At the vdW-DF3-opt2 level, the neutral point defect V_{Sb} (site 1 of 3) in trigonal ordered InP0.5Sb0.5 [P3m1] (36-atom host supercell, chemical potentials taken from the elemental phases) (remark: doubtful: it includes the strain energy of another functional's geometry) shows a defect formation enthalpy ΔH_f of 1.19 eV.
According to vdW-DF3-opt2, the neutral point defect Cd_{Zn} in trigonal ZnCdBeTe3 [P3m1] (24-atom host supercell, chemical potentials taken from the elemental phases) (remark: doubtful: it includes the strain energy of another functional's geometry) has a defect formation enthalpy ΔH_f of 0.18 eV.
According to HSE06 hybrid DFT, a neutral Sr interstitial in Sr2LuBiO6 [C2/m] (30-atom cell, from the pure elements) (remark: doubtful: it includes the strain energy of another functional's geometry) has a defect formation enthalpy ΔH_f of 1.56 eV.
At the r²SCAN+SOC level, a neutral Si vacancy (site 1 of 3) in W2GeSi3 [P21/m] (24-atom cell, from the pure elements) (remark: doubtful: it includes the strain energy of another functional's geometry) shows a defect formation enthalpy ΔH_f of 2.23 eV.
At the r2SCAN meta-GGA level, the neutral point defect C_{i} in tetragonal HfTiCN [P4/mmm] (32-atom host supercell, chemical potentials taken from the elemental phases) shows a defect formation enthalpy ΔH_f of 3.96 eV.
According to LAK, a neutral Pt-on-Si antisite (8-fold site) in Mg2Pt4AlSi3 [P-4m2] (40-atom cell, from the pure elements) (remark: doubtful: it includes the strain energy of another functional's geometry) has a defect formation enthalpy ΔH_f of -1.39 eV.
According to r2SCAN meta-GGA, the neutral point defect H_{i} in orthorhombic Zn3Se2Te [C222] (24-atom host supercell, chemical potentials taken from the elemental phases) has a defect formation enthalpy ΔH_f of 2.16 eV.
At the SevenNet-0+D3(BJ) (machine-learned potential) level, the neutral point defect V_{Ag} in triclinic Ag2PdF5 [P-1] (32-atom host supercell, chemical potentials taken from the elemental phases) shows a defect formation enthalpy ΔH_f of 0.67 eV.
According to HSE06 hybrid DFT, the neutral point defect V_{Al} (next to 10 Al and 2 Ti) in monoclinic Al6Ti [C2/m] (Ti-rich limit, 56-atom supercell) (remark: doubtful: it includes the strain energy of another functional's geometry) has a defect formation enthalpy ΔH_f of 1.27 eV.
According to SevenNet-l3i5 (machine-learned potential), the neutral point defect Al_{La} in orthorhombic Al3InPd4La2 [C222] (30-atom host supercell, chemical potentials taken from the elemental phases) (remark: doubtful: it relaxed to a cell whose proportions differ from the given one's by over 8%) has a defect formation enthalpy ΔH_f of 2.02 eV.
According to DFT (PBEsol), a neutral Li interstitial in TlHgInCl6 [P312] (27-atom cell, from the pure elements) has a defect formation enthalpy ΔH_f of -1.26 eV.
According to DFT (PBEsol), a neutral Ru vacancy in Zr3RuFe2 [P4/mmm] (24-atom cell, from the pure elements) has a defect formation enthalpy ΔH_f of 2.08 eV.